DFT results

When Cd on Ga's site next to Zn on Ga's site in wurtzite GaN [P63mc] (charge 0, spin 1, about C1 symmetry, nucleus: Ga with 4 N at 1.94 to 1.95 Å, 4.77 Å from the atom with the most spin) is calculated with DD-PBE0 on HSE06 geometries, the CQ(⁶⁹Ga) is 10.1 MHz and the net unpaired spin inside the atomic Voronoi polyhedron is -0.005 electrons.